Computed values

| Crystal | System | Method | Transition-state interatomic distance of the Ge–Ge bond made in the reaction [Å] | d(Cl–Ge) at the TS (bond formed) [Å] | Transition-state interatomic distance of the Ge–Cl bond broken in the reaction [Å] | Lower bound on the imaginary frequency of the transition state [1/cm] |
|---|---|---|---|---|---|---|
| otherwise H-covered Si(001) with a (2×1) reconstruction | reaction GeCl4(g) → GeCl3* + Cl* (dissociative adsorption) at neighbouring atoms of two dimers in one row (bare Ge and bare Ge), 2.36 nm² simulation cell | r2SCAN+rVV10 | 2.99 | 3.53 | 2.16 | 97 |